Calculations on an In atom (bonded to 5 O and 1 H; to 6 O without the defect; 2.23 Å from the defect) at an O vacancy holding one H (charge -1; as H on metal; the missing O was bonded to 4 In; nearest metals In at 2.0 Å, In at 2.2 Å, In at 2.4 Å, In at 2.6 Å and Ga at 3.4 Å) in amorphous ternary oxide containing indium and gallium in a mole ratio of 2 to 1 with DFT (r2SCAN) (remark: not checked against measurements; a learned potential made the glass; it may ionize in a larger cell; metals trap two of the electrons, and in HSE06 such forms are almost never as stable as charge +1; includes a lasting rearrangement of the glass; without the cell's charged background, about 0.2 eV higher per unit of positive charge; with the core hole its sign may differ) yield an initial-state In 1s binding-energy shift (relative to its element's mean in the defect-free film) of 0.36 eV and an initial-state In 1s binding-energy shift (relative to the same atom without the defect) of 0.43 eV.
Calculations on an In atom (with a share of the trapped electrons; neighbours O at 2.14, 2.15, 2.15 and 2.21 Å; nearest metal In at 2.73 Å; 2.3 Å from the defect) at an O vacancy holding one H (charge -1; as H on metal; the missing O was bonded to 3 In; nearest metals In at 1.7 Å, In at 2.3 Å, In at 2.5 Å, In at 3.0 Å and In at 3.0 Å) in amorphous ternary oxide containing indium and zinc in a mole ratio of 2 to 1 with DFT (r2SCAN) (remark: not checked against measurements; a learned potential made the glass; the structure isn't a minimum in HSE06; it may ionize in a larger cell; metals trap two of the electrons, and in HSE06 such forms are almost never as stable as charge +1; without the cell's charged background, about 0.2 eV higher per unit of positive charge; with the core hole its sign may differ) yield an initial-state In 1s binding-energy shift (relative to its element's mean in the defect-free film) of 0.15 eV and an initial-state In 1s binding-energy shift (relative to the same atom without the defect) of 0.24 eV.